monoclinic ZrO₂ in P2₁/c, #14, Mn_Zr defect, ground-state configuration in each charge state; DFT (r2SCAN) (remark: not checked against measurements); (-1/-2) charge transition level above the VBM: 2.39 eV; dε(-1/-2)/dP, referenced to the VBM: 26 meV/GPa; rate of change with pressure of EC − ET for the (-1/-2) level: -25 meV/GPa
ordered PbZr₀.₅Ti₀.₅O₃ in R3m, #160, C_O defect, 9b site bonded to 1 Zr, 1 Ti and 1 Pb, average bond length 2.19 Å; hybrid DFT (HSE06) (remark: the host's gap is unsure); (+4/-2) charge transition level above the VBM: 2.33 eV; (+4/-2) charge transition level below the CBM: 1.60 eV
ordered Ga₀.₁₂₅Al₀.₈₇₅N in Cm, #8, Taᵢ defect, chemically ordered alloy; r²SCAN with HSE06 band edges (remark: a lower state may be missing; spin-orbit coupling matters here, and is left out; less sure for a partly filled d or f shell; an unsure finite-size correction; the host's gap may be too narrow); (+3/+1) charge transition level above the VBM: 2.97 eV; (+3/+1) charge transition level below the CBM: 2.26 eV
substitutional Nb on the Mo site of freestanding single-layer Janus MoSSe (2H phase); hybrid DFT (HSE06) (remark: such values missed their lab check); (+1/0) charge transition level above the VBM: -0.16 eV; (+1/0) charge transition level below the CBM: 2.27 eV; Fermi-level position of the +1/0 charge-state transition, with the vacuum level as zero: -6.23 eV; (0/-1) charge transition level above the VBM: 0.64 eV; (0/-1) charge transition level below the CBM: 1.46 eV; Fermi-level position of the 0/-1 charge-state transition, with the vacuum level as zero: -5.42 eV
cubic Dy₂O₃, Cuᵢ defect; hybrid DFT (HSE06) (remark: a lower state may be missing; the carriers may be the host's own; less sure for a partly filled d or f shell; the host's gap may be too narrow; this method missed its lab check); (+2/+1) charge transition level above the VBM: 1.27 eV; (+2/+1) charge transition level below the CBM: 4.20 eV; (+1/-1) charge transition level above the VBM: 4.77 eV; (+1/-1) charge transition level below the CBM: 0.70 eV
inner-site Ti_S defect in an isolated TiS₃ monolayer; r²SCAN+rVV10 (remark: such values missed their lab check); (+2/+1) charge transition level above the VBM: -0.29 eV; (+2/+1) charge transition level below the CBM: 0.81 eV; Fermi-level position of the +2/+1 charge-state transition, with the vacuum level as zero: -5.88 eV
ordered Sc₀.₁₂₅Al₀.₈₇₅N in Cm, #8, As_Sc defect, chemically ordered alloy; r²SCAN with HSE06 band edges (remark: the host's gap may be too narrow); (+2/0) charge transition level above the VBM: 3.52 eV; (+2/0) charge transition level below the CBM: 1.82 eV; (0/-2) charge transition level above the VBM: 4.82 eV; (0/-2) charge transition level below the CBM: 0.53 eV
amorphous BN (sp²-bonded) containing one interstitial In atom, averaged over the lowest-energy site in each cell; DFT (r2SCAN) (remark: not checked against measurements; the glass is a bond-switching model; charge or spin leaves the guest in some cells; an electronic state is unsure; inside a band); (+3/+2) charge transition level above the VBM: -1.14 eV
Cr interstitial inside the layer of free-standing monolayer 2H-MoTe₂; hybrid DFT (HSE06) (remark: the defect holds the carrier little better than the perfect sheet does; such values missed their lab check); (-1/-2) charge transition level above the VBM: 1.78 eV; (-1/-2) charge transition level below the CBM: -0.21 eV; Fermi-level position of the -1/-2 charge-state transition, with the vacuum level as zero: -3.43 eV
selenium vacancy in free-standing single-layer 2H-WSe₂; hybrid DFT (HSE06) (remark: such values missed their lab check); (0/-1) charge transition level above the VBM: 1.71 eV; (0/-1) charge transition level below the CBM: 0.37 eV; Fermi-level position of the 0/-1 charge-state transition, with the vacuum level as zero: -3.77 eV
beta-Si₃N₄, Hᵢ defect, total magnetization (μB): 0 for q = +1, 1 for q = 0, metastable minimum for q = 0; DFT (r2SCAN) (remark: one charge is never the lowest (negative U); this method missed its lab check); (+1/0) charge transition level above the VBM: 4.58 eV; (+1/0) charge transition level below the CBM: 0.40 eV
zinc-blende Si₀.₅Ge₀.₅, Geᵢ defect, ordered compound, not a random alloy, M_tot(q = +2) = 0 μB, M_tot(q = +1) = 1 μB; DFT (r2SCAN) (remark: one charge is never the lowest (negative U); this method missed its lab check); (+2/+1) charge transition level above the VBM: 0.54 eV; (+2/+1) charge transition level below the CBM: 0.23 eV
ordered In₀.₇₅Al₀.₂₅As in P4̄3m, #215, Sb_Al defect, chemically ordered alloy; r²SCAN+rVV10 with HSE06 band edges (remark: spin-orbit coupling matters here, and is left out); (+2/+1) charge transition level above the VBM: 0.58 eV; (+2/+1) charge transition level below the CBM: 0.45 eV; (+1/0) charge transition level above the VBM: 0.98 eV; (+1/0) charge transition level below the CBM: 0.06 eV
wurtzite AlN in P6₃mc, #186, O_N–Mg_Al complex, ground-state configuration in each charge state; HSEsol (remark: not checked against measurements); (+1/0) charge transition level above the VBM: 0.07 eV; dε(+1/0)/dP, referenced to the VBM: -4 meV/GPa; rate of change with pressure of EC − ET for the (+1/0) level: 47 meV/GPa
beta-SiC, Siᵢ defect, ground-state configuration in each charge state; DFT (r2SCAN) (remark: the spin is unsure; not checked against measurements); (+3/+2) charge transition level above the VBM: 1.39 eV; dε(+3/+2)/dP, referenced to the VBM: -4 meV/GPa; rate of change with pressure of EC − ET for the (+3/+2) level: 1 meV/GPa
rhombohedral YOF in R3̄m, #166, Nᵢ defect; DD-RSH-CAM (remark: a lower state may be missing; the host's gap may be too wide; this method missed its lab check); (+2/+1) charge transition level above the VBM: 3.47 eV; (+2/+1) charge transition level below the CBM: 5.06 eV; (+1/-1) charge transition level above the VBM: 4.12 eV; (+1/-1) charge transition level below the CBM: 4.40 eV